Computed values

Q: What does PW91 give for Sn5SiGe6 (P31m) (remark: doubtful: it includes the strain energy of another functional's geometry)?
A: The ΔE_mix vs. P63mc SiGe and P63mc SnGe is 10.24 meV/atom.

Q: What does DFT (r2SCAN) give for an As-on-Te substitution (site 3 of 3) in a sheet of ordered AlTe0.5Se0.5 (16.7% As-doped)?
A: The computed widest gap in the density of states around EF is 1.275 eV and the computed gap between the highest occupied and lowest unoccupied levels is 0.426 eV.

Task: estimate the DFT (PBEsol) result for trigonal Al2Ga4N3P3 (P3m1, no. 156).
Answer: E_form -0.48 eV per atom

Q: What does DFT (PBE) give for a (100) slab of monoclinic SnZnO3 (C2/m, no. 12) (thickness t = 12.6 Å)?
A: The surface energy γ is 0.59 J m-2.

Task: estimate the PBE0@PBE result for a (010) slab of monoclinic Cd4PbS5 (C2/m, no. 12) (thickness t = 3.9 Å).
Answer: E_vac − E_CBM 3.11 eV

Q: What does rVV10 give for a neutral missing Bi atom in tetragonal BiOBr (P4/nmm, no. 129) (24-atom simulation cell, with respect to the elemental phases)?
A: The defect formation energy is 6.63 eV.

Task: estimate the DFT (PBE) result for BiScSb2Se2Te4 (Pm).
Answer: ΔE_mix vs. P1 BiSb3Se2Te4 and P1 BiSc3Se2Te4 -15.41 meV/atom

Task: estimate the SevenNet-l3i5 (machine-learned potential) result for a (110) slab of zinc-blende BP (F-43m, no. 216) (thickness t = 9.6 Å).
Answer: surface energy γ 1.57 J m-2

Q: What does DFT (PBE) give for InAlGaN3 (Cm)?
A: The density ρ is 5.543 g/cm^3, the average nearest-neighbour interatomic distance is 1.966 Å, the unit-cell edge length a is 12.22 Å, the lattice parameter b is 3.289 Å, the c is 7.824 Å and the conventional unit-cell parameter β is 104.9 °.

Q: What does PBE+D3(BJ) give for a neutral missing Ta atom in hexagonal WTaS2Se2 (P-6m2, no. 187) (supercell size: 24 atoms)?
A: The D(E) averaged from about 0.4 eV below to about 0.4 eV above EF is 0.382 states/eV per atom.

Q: What does DFT (PBE) give for Ni3Au2Cd3 (Pmmm)?
A: The unit-cell edge length a is 3.902 Å, the lattice parameter b is 4.043 Å and the c is 8.130 Å.

Q: What does DFT (PBEsol) give for a (001) slab of pyrite-type RuO2 (thickness t = 9.6 Å)?
A: The surface energy γ is 1.75 J m-2.